According to r2SCAN, ScBiS3 (space group No. 2) (P-1 chemical order, 58% hetero-pairs) has an energy relative to the P21/m order of 19.63 meV/atom.